Computed values

r2SCAN+rVV10 gives C4H10Cl2N10Zn in C2/c, no. 15 a shortest bond length from Zn to its first coordination sphere of 1.996 Å and a maximum first-shell bond length around zinc of 1.996 Å.
DFT-HSE06 predicts that Mg2SnZnO4 in P2/m, no. 10 has a shortest bond length from Zn to its first coordination sphere of 2.133 Å and a maximum first-shell bond length around zinc of 2.133 Å.
DFT-r2SCAN predicts that MgZnO2 in C2/m, no. 12 has a shortest bond length from Zn to its first coordination sphere of 2.123 Å and a maximum first-shell bond length around zinc of 2.146 Å.
DFT-HSE06 gives ZnWO4 in P2/c a shortest bond length from Zn to its first coordination sphere of 2.049 Å and a maximum first-shell bond length around zinc of 2.239 Å.